Simulation summary

At the r2SCAN level, La₃NiSi₃ (Imm2) shows a K0 of 70 GPa.

According to r²SCAN+rVV10, SrPt₄Bi₁₂ (Im3̄) has a K0 of 76 GPa.

At the r2SCAN level, SrHgSiSe₄ (Ama2) shows a K0 of 34 GPa.

At the r²SCAN+rVV10 level, chalcopyrite CuBS₂ shows a K0 of 127 GPa.

According to r2SCAN, SrAg2Si2 (I4/mmm) has a K0 of 78 GPa.

According to r2SCAN, KRuO4 (I41/a) has a K0 of 26 GPa.

At the r2SCAN level, GaAl3 (Pm-3m) shows a K0 of 83 GPa.

At the r2SCAN level, antiperovskite Ce₃AlN (Pm3̄m) shows a K0 of 62 GPa.

According to r2SCAN, YMn₁₅Ni₁₆ (Fm3̄m) has a K0 of 143 GPa.

According to r²SCAN+rVV10, CdAl₄P₄Se (Cm) has a K0 of 83 GPa.

According to r2SCAN, Ta₂Nb₂C₃ (R3̄m) has a K0 of 288 GPa.

At the r²SCAN+rVV10 level, Dy₂NiSi₂ (C2/m) shows a K0 of 109 GPa.

According to r2SCAN, NiRhAs₆ (Pmmn) has a K0 of 115 GPa.

At the r²SCAN+rVV10 level, β-K₂CrO₄ shows a K0 of 34 GPa. As measured, it has a bulk modulus of 26 GPa.

According to r2SCAN, Zr₁₅GeO₃₂ (P1) has a K0 of 206 GPa.

At the r2SCAN level, Sr3CaMn2O8 (P4mm) shows a K0 of 143 GPa.